Simulation summary

Calculations on the Ru-In compound RuIn3 [P4_2/mnm, tetragonal] with GGA-PBE yield a theoretical band gap of 0.24 eV.